How well do first-principles methods describe Ge3As2Te6 (R-3m)?

### Density
| source | value | notes |
|---|---|---|
| HSE06+D3 | 6.74 g/cm³ | calculated |
| vdW-DF3-opt2 | 6.29 g/cm³ | calculated |
| vdW-DF-cx | 6.41 g/cm³ | calculated |
| r²SCAN | 6.13 g/cm³ | calculated |
| rev-vdW-DF2 | 6.25 g/cm³ | calculated |
| r2SCAN+rVV10 | 6.31 g/cm³ | calculated |
| optB86b-vdW | 6.29 g/cm³ | calculated |
| r2SCAN+D4 | 6.28 g/cm³ | calculated |
| lab | 6.29 g/cm³ | trigonal, X-ray density |